First-principles data

C₂H₆/anatase-TiO₂(101), clean surface, molecular adsorption, coverage 0.86 nm⁻²
functional: rev-vdW-DF2//r2SCAN+rVV10
energy of adsorption, negative when adsorption is favorable: -0.26 eV

atomic H adsorbed on fluorinated α-Al2O3(0001), with 15.3 bridging F per nm², coverage 0.73 per nm²
functional: rev-vdW-DF2//r2SCAN+rVV10
remark: not checked against measurements
energy of adsorption, negative when adsorption is favorable: -0.05 eV
ΔE_ads relative to ½ H₂(g): 2.38 eV

SiCl₂ adsorbed on the α-cristobalite SiO₂ (101) surface with 2.4 OSiMe3 nm⁻² and 2.4 OH nm⁻², molecular adsorption, coverage 0.61 nm⁻²
functional: rev-vdW-DF2//r2SCAN+rVV10
remark: not checked against measurements; distant slab atoms move, so it may depend on the cell's size; one of several forms of this termination; at best metastable, as a reacted form is lower in r2SCAN+rVV10
energy of adsorption, negative when adsorption is favorable: -0.65 eV

MgCp2 adsorbed on Si(100)-(2×1), with one OH and one H on each dimer, and every OH on the same side of the row, coverage 0.85 per nm², intact
functional: ωB97M-V//r2SCAN+rVV10
remark: not checked against measurements
energy of adsorption, negative when adsorption is favorable: -0.74 eV

NEtMe2 adsorbed on bare Cu(111), molecular adsorption, coverage 1.14 nm⁻²
functional: r2SCAN+rVV10
remark: this method missed its lab check
energy of adsorption, negative when adsorption is favorable: -1.03 eV

N₂H₄ adsorbed on Ir(111) with an F precoverage of 11.6 nm⁻², simulation cell of 1.03 nm² in the surface plane
functional: rev-vdW-DF2
remark: this method missed its lab check on clean surfaces
Ead (negative = bound): -4.21 eV
shift in adsorption energy vs. the clean surface (positive if weaker): -2.48 eV

Cl atom adsorbed on the Mo(321) surface
functional: RPBE//rev-vdW-DF2
remark: the same calculation in rev-vdW-DF2 missed its lab check
Ead (negative = bound): -4.27 eV
ΔE_form (ref. HCl(g) and H₂(g)): -2.07 eV

EtSH adsorbed on amorphous HfO2 with 6.7 F per nm², coverage 0.84 per nm², intact
functional: RPBE-D3//r2SCAN+rVV10
remark: not checked against measurements; one small patch, and a learned potential made the glass; the surface is metastable, as it has a lower form
energy of adsorption, negative when adsorption is favorable: -1.00 eV

adsorption structure of H₂S on bare, non-hydroxylated β-Si₃N₄(101̄0), molecular adsorption, coverage 0.76 nm⁻²
functional: r2SCAN+rVV10
remark: not checked against measurements
energy of adsorption, negative when adsorption is favorable: -1.16 eV

RuO₂ adsorbed on the Ru(101̄1) surface
functional: optB88-vdW//rev-vdW-DF2
remark: the same calculation in rev-vdW-DF2 missed its lab check
Ead (negative = bound): -6.13 eV
energy of formation from Ru(s), H₂O(g) and H₂(g): -0.37 eV

GaCl₃ on hydroxylated β-Ga₂O₃(010) with 5.8 μ1-OH and 5.8 bridging OH per nm², molecular adsorption, coverage 0.73 nm⁻²
functional: RPBE-D3//r2SCAN+rVV10
remark: not checked against measurements; counts from the monomer, though the vapour can be largely dimers
energy of adsorption, negative when adsorption is favorable: -1.57 eV

BuSH adsorbed on bare Rh(111), molecular adsorption, coverage 1.01 nm⁻²
functional: r2SCAN+rVV10
remark: this method missed its lab check; at best metastable, as a reacted form is lower in r2SCAN+rVV10
energy of adsorption, negative when adsorption is favorable: -1.99 eV

adsorption of MoO₂Cl₂ on bare hexagonal La₂O₃(0001), molecular adsorption, coverage 0.83 nm⁻²
functional: r2SCAN+rVV10
remark: not checked against measurements
energy of adsorption, negative when adsorption is favorable: -2.61 eV

NH₃ adsorption on fluorinated bixbyite In₂O₃(111), bridging F coverage 3.4 nm⁻², molecular adsorption, coverage 0.56 nm⁻²
functional: RPBE-D3//r2SCAN+rVV10
remark: not checked against measurements
energy of adsorption, negative when adsorption is favorable: -1.05 eV

Cu(acac)2 adsorbed on Al-terminated θ-CuAl2(001) precovered with 2.7 CH3CH(CH2)CH3 per nm², 1.83 nm² cell, acac: acetylacetonate
functional: rev-vdW-DF2
remark: this method missed its lab check on clean surfaces; the surface itself rearranges; it may split as it lands; the search may have missed a lower arrangement of the layer
Ead (negative = bound): -3.98 eV